HSE06 gives Ba3CeAl2O8 (P-3m1) a calculated min. direct gap of 3.29 eV and a calculated E_g^SOC of 3.20 eV.
r2SCAN+rVV10 predicts that CuIn5Te8 (P-42m) has a Cu–Te nearest-neighbor distance of 2.59 Å and an In–Te nearest-neighbor distance of 2.77 Å.
r2SCAN gives Y3Mg3Pt2Ga (P-62m) a CIE L* of 81, an a* of -3, a b* value of 4 and a chroma in the CIE L*a*b* colour space of 5.
r2SCAN with spin–orbit coupling gives Ba2CeCu2S5 (C2/m) a spin splitting of the valence band of 0.00 meV, a k-linear spin-splitting coefficient of the valence band of 0.00 eV Å, a conduction-band spin splitting of 0.00 meV and a spin-splitting coefficient α_CB of 0.00 eV Å.
r2SCAN gives ScP2O7 (P21) an average QTAIM atomic volume of Sc of 8.4 Å^3, an average QTAIM atomic volume of P of 2.8 Å^3 and an average QTAIM atomic volume of O of 17.4 Å^3.
r2SCAN gives BaCa12 (I4/mmm) a Ba-site V_zz of 2.91 ×10²¹ V/m², a Ba-site field-gradient asymmetry parameter of 0.00, an absolute value of eQV_zz/h at the barium nucleus of 16.6 MHz and a frequency of the uppermost Ba NQR line of 8.29 MHz.
r2SCAN predicts that Sr2Pd3ZnAs4 (P-4m2) has an As 4p orbital occupancy per atom of 4.0 and an arsenic 4p band centre (filled states only, Fermi level at zero) of -3.54 eV.
r2SCAN gives RhBiAs (P2_1/c) a Rh 4d projected DOS at the Fermi level (states/eV per Rh atom) of 0.055, a Bi 6s projected DOS at the Fermi level (states/eV per Bi atom) of 0.008, a Bi 6p projected DOS at the Fermi level (states/eV per Bi atom) of 0.052, an As 4s projected DOS at the Fermi level (states/eV per As atom) of 0.009 and an As 4p projected DOS at the Fermi level (states/eV per As atom) of 0.053.